Calculations on the band of the torsion of CH3 bonded to C (mixed with the skeletal bend at Hf bonded to three N and O; 2 modes per cell) at the reacting site after the step O-H* + Hf(NEtMe)4 → O-Hf(NEtMe)3* + HNEtMe on amorphous SiO2 with 4.1 OH per nm² (1.5 nm² cell) with r2SCAN+rVV10 (remark: such values missed their lab check in r2SCAN+rVV10; one small patch, and a learned potential made the glass; the product may have lower forms; less sure, as it couples to atoms that were held) yield a min. harmonic freq. in the band of 303 cm^-1 and a harmonic wavenumber of the highest mode in the band of 331 cm^-1.

Calculations on the band of the rock of CH3 bonded to Ge (2 modes per cell) at the reacting site after the step SiH3CH3(g) → SiH3* + CH3* (at the two atoms of one dimer (bare Ge and bare Ge)) on otherwise H-terminated Si(001)-2×1 (in-plane cell area of 2.4 nm²) with r2SCAN+rVV10 (remark: the product may have lower forms) yield a min. harmonic freq. in the band of 787 cm^-1 and a harmonic wavenumber of the highest mode in the band of 794 cm^-1.